[DFT (LDA)] α-SnS (Pnma), -0.75% uniaxial strain along [010] (remark: doubtful: it relaxed to a cell whose proportions differ from the given one's by over 8%): lowest zone-center optical phonon frequency (negative if imaginary) = 39.23 cm⁻¹
[PBEsol+D3] CdHg₂ZnTe₄ (P-4m2, tetragonal), -1% biaxial strain in the (110) plane: volume per atom = 31 Å³ per atom
[DFT-r2SCAN] InGa₂SbAs₂ (Cm, monoclinic): polycrystalline transverse sound velocity = 2.563 km/s, elastic Debye temperature θD = 283.9 K
[PET-MAD-S 1.6 (machine-learned potential)] Ru₅GeSi₄ (P4/mmm, tetragonal): bulk modulus B = 222 GPa
[DFT-r2SCAN] Hf3Sb (Pm-3n): calculated bandgap energy = 0.0 eV
[DFT-r2SCAN] Tl₂Au₂Se₃S (Amm2, orthorhombic): ρ = 8.198 g/cm3, average nearest-neighbor distance ⟨dNN⟩ = 2.683 Å, unit-cell edge length a = 3.623 Å, lattice parameter b = 10.90 Å, c = 10.99 Å, average distance from the Tl site to its 14 nearest neighbors = 3.598 Å
[SevenNet-l3i5 (machine-learned potential)] Hf₂TaRu (P4/mmm, tetragonal): volume per atom = 19 Å³ per atom
[DFT-PBEsol] MgSnS₂ (P3m1, trigonal): elastic Debye temperature θD = 250.2 K